Calculated properties

Compound; Space group; System; Functional; Remark; Result
zinc-blende silicon carbide; -; zinc incorporated on the silicon sublattice, most favourable atomic arrangement for each defect charge; r²SCAN; not checked against measurements; "relaxation volume in charge state -1 with the Fermi level at the valence band maximum 5.1 Å³; Ω_rel for q = -1 with E_F at the conduction-band minimum 5.5 Å³; dΔE_f/dε for (001) in-plane biaxial strain (positive in tension), q = -1, ε_F = 0 at the VBM -97 meV/%; dE_f/dε for uniaxial stress ∥ [110] (ε > 0 in tension, q = -1, E_F = E_VBM, min. over orientations) -73 meV/%; strain coefficient of the formation energy (tension positive) for uniaxial loading along [110] with free lateral relaxation, most positive over orientations, charge -1, Fermi level at E_V -30 meV/%"
hafnium dioxide; Pca21; aluminum at an interstitial site, in the lowest-energy configuration along its migration path; PBEsol; not checked against measurements; "relaxation volume in charge state +1 with the Fermi level at the valence band maximum 10.5 Å³; Ω_rel for q = +1 with E_F at the conduction-band minimum 12.3 Å³"
corundum (aluminium oxide); -; lithium incorporated on the aluminum sublattice, most favourable atomic arrangement for each defect charge; HSEsol; not checked against measurements; "relaxation volume in charge state -2 with the Fermi level at the valence band maximum 4.0 Å³; Ω_rel for q = -2 with E_F at the conduction-band minimum -11.9 Å³; dΔE_f/dε for (001) in-plane biaxial strain (positive in tension), q = -2, ε_F = 0 at the VBM -272 meV/%; ∂E_form/∂ε for [100] uniaxial loading with free lateral relaxation, tensile strain positive, charge -2, Fermi energy at the VBM -96 meV/%"
wurtzite aluminum nitride; P63mc; osmium incorporated on the aluminum sublattice, most favourable atomic arrangement for each defect charge; HSE06; not checked against measurements; "relaxation volume in charge state +1 with the Fermi level at the valence band maximum 3.5 Å³; Ω_rel for q = +1 with E_F at the conduction-band minimum 10.5 Å³; dΔE_f/dε for (001) in-plane biaxial strain (positive in tension), q = +1, ε_F = 0 at the VBM -50 meV/%; ∂E_form/∂ε for [100] uniaxial loading with free lateral relaxation, tensile strain positive, charge +1, Fermi energy at the VBM -18 meV/%"
diamond cubic silicon; Fd-3m; rhodium at an interstitial site, most favourable atomic arrangement for each defect charge; r²SCAN; -; "relaxation volume in charge state -1 with the Fermi level at the valence band maximum 4.1 Å³; Ω_rel for q = -1 with E_F at the conduction-band minimum 7.0 Å³; dΔE_f/dε for (001) in-plane biaxial strain (positive in tension), q = -1, ε_F = 0 at the VBM -32 meV/%; dE_f/dε for uniaxial stress ∥ [110] (ε > 0 in tension, q = -1, E_F = E_VBM, min. over orientations) -21 meV/%; strain coefficient of the formation energy (tension positive) for uniaxial loading along [110] with free lateral relaxation, most positive over orientations, charge -1, Fermi level at E_V -9 meV/%"
IGZO; P2/m; fluorine at an interstitial site complexed with nitrogen incorporated on the oxygen sublattice, ordered-cation model, ground-state structure for each q; r²SCAN; "the pair may not be bound; not checked against measurements"; "relaxation volume in charge state -2 with the Fermi level at the valence band maximum 7.3 Å³; Ω_rel for q = -2 with E_F at the conduction-band minimum 0.9 Å³; dΔE_f/dε for (001) in-plane biaxial strain (positive in tension), q = -2, ε_F = 0 at the VBM -225 meV/%; ∂E_form/∂ε for [100] uniaxial loading with free lateral relaxation, tensile strain positive, charge -2, Fermi energy at the VBM -41 meV/%"
monoclinic zirconium oxide; -; chlorine incorporated on the oxygen sublattice, most favourable atomic arrangement for each defect charge; r²SCAN; not checked against measurements; relaxation volume in charge state 0 4.3 Å³
metallic rhodium; Fm-3m; substitutional magnesium; r²SCAN; -; "point-defect relaxation volume from a 216-site supercell calculation 1.7 Å³; minimum interatomic distance between the defect atom and Rh 2.70 Å; Bader charge on the Mg point-defect atom 1.62 e"